{"compound": "Al2Se3", "space_group": "R-3m", "method": "HSE06+D3", "calculated least direct gap [eV]": 1.80, "density [g/cm³]": 4.76, "energy above competing phases [meV/atom]": 52, "expt.": "Al2Se3 (wurtzite, P63mc): band gap 3.1 eV (298 K); Al2Se3 (α): density 3.91 g/cm³"}